Calculated properties

Within r2SCAN+D3(BJ)-ATM, orthorhombic magnesium zirconium nitride (MgZrN₂) [Pnma, orthorhombic] is found to have a calculated direct gap E_g,dir of 1.829 eV.
The (100) surface of TiNiCu2 [P4/nmm] (9.2 Å film) was studied in DFT-LDA, where its density of states within about 0.2 eV of the Fermi energy equals 0.785 states/eV per atom.
Within rev-vdW-DF2, a neutral vacant Se site (VSe) (site 1 of 3) in triclinic Sb₂SSeTe [P1, triclinic] (30-atom cell, chemical potentials of the pure elements) (remark: doubtful: it includes the strain energy of another functional's geometry) is found to have a formation energy E_f of 1.49 eV.
Within LAK, trigonal lithium iridium bromide (Li₂IrBr₆) [P3̄1m, trigonal] is found to have a density of states within about 0.4 eV of the Fermi energy of 0.326 states/eV per atom, a spin polarisation in the vicinity of the Fermi level of -58.07 % and a maximum local spin moment of 0.671 μ_B.
Within r²SCAN, a (100) slab of tetragonal VGe₂ (vanadium digermanide) [I4/mmm, tetragonal] (6.5-Å-thick slab) is found to have a density of states within about 0.2 eV of the Fermi energy of 0.639 states/eV per atom.
The (11-20) surface of Zr2VC [P63/mmc] (6.4 Å film) was studied in GGA-PBEsol, where its magnetic moment equals 0.00 μ_B/atom.
Within HSE, orthorhombic LaCoNiGa₅ intermetallic [Imm2, orthorhombic] is found to have a formation energy per atom of -0.48 eV/atom.
tetragonal RuRhNi₂ intermetallic [I4̄m2, tetragonal] was studied in GGA-PBEsol, where its elastic tensor component C13 equals 208.1 GPa, its elastic tensor component C33 equals 438.4 GPa, its elastic tensor component C44 equals 182.6 GPa, its Voigt-Reuss-Hill Poisson ratio ν_VRH equals 0.285, its isotropic aggregate V_P equals 6.466 km/s and its transverse wave speed c_T in a polycrystalline solid equals 3.545 km/s.